Computed values

* unsupported 10-cation-layer (110) film of zinc-blende GaN (space group F-43m), orientation referred to a 4.5 Å × 4.5 Å × 4.5 Å cell, 2×2 periodic cell, after adsorption of 6 H2O per 57 Å² on each face: r2SCAN+rVV10 (remark: not checked against measurements) average Bader charge on the cations of cation plane 1, counting inwards from the surface (mean of the two sides) 1.78 e, average Bader charge on the cations of cation plane 2, counting inwards from the surface (mean of the two sides) 1.65 e, average Bader charge on the cations of cation plane 3, counting inwards from the surface (mean of the two sides) 1.61 e, average Bader charge on the cations of cation plane 4, counting inwards from the surface (mean of the two sides) 1.61 e, average Bader charge on the cations of cation plane 5, counting inwards from the surface (mean of the two sides) 1.61 e